Calculated properties

Crystal; Symmetry; System; Functional; Remark; Magnetic moment per atom [μB per atom]
ytterbium nickel palladium antimonide (Yb2NiPdSb2); P-4m2; on the lattice of Yb2PdPtSb2; HSEsol; -; 0.14
ZnRuLaSr3O8; Amm2; -1.6% biaxial strain in the (100) plane; GGA-PBEsol; -; 0.21
V3Pd7; C2/m; spins alternating (010) planes; TASK; -; 0.00
Cu2EuBaSe2F2; P4mm; -; HSE06 hybrid DFT; -; 0.88
Sc5Mn4Cu; P4/mmm; -; GGA-PBEsol; -; 0.74
copper indium nickel fluoride (Cu2InNiF8); Cmmm; -; r²SCAN+rVV10; doubtful: the cells may be in different spin or electronic states, so their differences needn't come from the stated change; 0.25
α-manganese sulfate; -; +1.5% shear strain between [010] and [100]; r2SCAN meta-GGA; -; 0.83
Co-Au-In-Bi compound Co2Au3In2Bi; Pmm2; at 12 GPa; DFT-LDA; -; 0.16
Pd-Ni-In compound Pd2NiIn; P4/mmm; on the lattice of Pd2AuIn; r2SCAN meta-GGA; -; 0.20
W-Fe-Co compound WFeCo6; I4/mmm; on the lattice of WFeIr6; HSE06 hybrid DFT; doubtful: the cell isn't fully relaxed; 1.70
Pt-Co-In compound Pt2Co3In3; P-62m; -; GGA-PBEsol; -; 0.48
Co-Ru compound Co3Ru; P-6m2; -; r2SCAN meta-GGA; -; 1.25